First-principles data

| Compound | Space group | Theory | ΔE$_f$ [eV/atom] |
|---|---|---|---|
| Al$_2$GaN$_4$Y | No. 12 | PET-OMat-S (machine-learned potential) | -0.95 |